DFT-r2SCAN gives the (111) surface of In2O3 (Pbcn) an E_surf of 1.47 J m-2.
DFT-r2SCAN predicts that a (100) slab of Sr7YbCu16Si8Se32 (C2) has an E_surf of 0.23 J m-2.
r2SCAN+rVV10 predicts that the (110) surface of BaHgSe2 (Pmc21) has an E_surf of 0.58 J m-2.
DFT-r2SCAN gives a (310) slab of Y2MgCu2 (P4/mbm) an E_surf of 1.20 J m-2.
r2SCAN+rVV10 gives a (111) slab of Pb3Si (P-4m2) an E_surf of 0.30 J m-2.
DFT-r2SCAN gives the (100) surface of MgZr8 (Cmcm) an E_surf of 1.59 J m-2.
DFT-r2SCAN gives a (101) slab of TiOsSi (Ima2) an E_surf of 2.27 J m-2.
DFT-r2SCAN gives a (001) slab of VNi2Ir (P4/mmm) an E_surf of 2.86 J m-2.
DFT-r2SCAN gives a (10-11) slab of K2NaCl3 (P-3m1) an E_surf of 0.26 J m-2.
DFT-r2SCAN gives the (102) surface of LaPd2Sb2 (P4/nmm) an E_surf of 0.86 J m-2.
DFT-r2SCAN predicts that a (101) slab of Ba24MnSi7O40 (I-4m2) has an E_surf of 0.98 J m-2.
DFT-r2SCAN predicts that a (101) slab of zircon-type scandium vanadate (I4_1/amd) has an E_surf of 0.83 J m-2.